First-principles data

## CoGa₂ (Cmcm), (001) surface, 12.1 Å thick film
DFT-r2SCAN results
electron work function: 4.3 eV